Simulation summary

a-SiO2 with a surface OH coverage of 4.1 per nm², SiH2I2 adsorbed, 1.45 nm² cell / transition-state theory on rev-vdW-DF2//r2SCAN+rVV10 (remark: not checked against measurements; one patch of a glass that a learned potential made; the slab has a lower form) / Arrhenius activation energy of molecular desorption (250 °C): 0.56 eV / log10 of the rate constant of molecular desorption in s⁻¹ (150 °C): 10.0 / log10 of the rate constant of molecular desorption in s⁻¹ (250 °C): 11.3 / log10 of the rate constant of molecular desorption in s⁻¹ (350 °C): 12.1 / log10 of the rate constant of molecular desorption in s⁻¹ (450 °C): 12.7